ωB97X-D3(BJ) gives the gas-phase oxidative addition Ru(Me-amd)2(CO) + SiH2Cl2 → RuH(Me-amd)2(SiHCl2)(CO) (Me-amd: N,N'-dimethylacetamidinate) a Hirshfeld stockholder charge of the first reactant's ruthenium atom of 0.47 e, an internuclear distance of the reacting Si–H bond in the second reactant of 1.47 Å, a Mayer's bond order for the reacting silicon-hydrogen bond in the second-listed reactant of 0.94 and a silicon partial charge in reactant 2 (Hirshfeld scheme) of 0.35 e.